Simulation summary

[ωB97M-V//ωB97X-D3(BJ)] gaseous Ru(C6H6)⁺, cation of: (benzene)ruthenium: lowest-energy spin multiplicity = 2
[ωB97M-V//PBE0-D3(BJ)] gaseous Cu(acnac), acnac: 4-methylamino-3-penten-2-onato: spin multiplicity 2S+1 of the electronic ground state = 1
[ωB97M-V//PBE0-D3(BJ)] gaseous MoCl(NMe2)4: spin multiplicity 2S+1 of the electronic ground state = 2
[ωB97M-V//ωB97X-D3(BJ)] gaseous Fe(CO)(NO)⁻, anion of: carbonyl(nitrosyl)iron (remark: spin-contaminated): lowest-energy spin multiplicity = 1
[ωB97M-V//ωB97X-D3(BJ)] gaseous Co(tmeda)ClI, tmeda: tetramethylethylenediamine: 2S+1 (ground state) = 4
[ωB97M-V//ωB97X-D3(BJ)] gaseous HfCpH, name: (cyclopentadienyl)hydridohafnium (remark: a ground state's spin is unsure; spin-contaminated; a structure keeps a stray imaginary mode): lowest-energy spin multiplicity = 1
[ωB97M-V//ωB97X-D3(BJ)] gaseous Sb(OMe), name: methoxoantimony: lowest-energy spin multiplicity = 3
[ωB97M-V//ωB97X-D3(BJ)] gaseous MoHCl2⁻, anion of: dichlorohydridomolybdenum: lowest-energy spin multiplicity = 5
[ωB97M-V//ωB97X-D3(BJ)] gaseous La(OMe)⁻, anion of: methoxolanthanum: lowest-energy spin multiplicity = 2
[ωB97M-V//ωB97X-D3(BJ)] gaseous TiF2Cl⁺, cation of: chlorodifluorotitanium: lowest-energy spin multiplicity = 1
[ωB97M-V//ωB97X-D3(BJ)] gaseous SeO2Br⁺, rearranged, cation of: bromodioxoselenium: lowest-energy spin multiplicity = 1
[ωB97M-V//ωB97X-D3(BJ)] gaseous Mo(CO)3(PMe3)⁺, cation of: tricarbonyl(trimethylphosphine)molybdenum: lowest-energy spin multiplicity = 2